{"compound": "monoclinic ZrO2", "space_group": "P21/c", "system": "-1.5% biaxial strain in the (001) plane", "method": "GGA-PBE", "E(ε) − E(0) [meV per atom]": 6.480, "average in-plane normal stress (+ tensile, − compressive) [GPa]": -5.567}
{"compound": "Ni3Pt2Co3", "space_group": "P-4m2, no. 115", "system": "(001) biaxial strain, ε = -1%", "method": "GGA-PBEsol", "DOS near E_F (about ±0.2 eV) [states/eV per atom]": 1.264, "spin polarization P close to the Fermi level [%]": -62.75, "maximum local spin moment [Bohr magnetons]": 1.749, "E(ε) − E(0) [meV per atom]": 2.410, "average in-plane normal stress (+ tensile, − compressive) [GPa]": -3.080}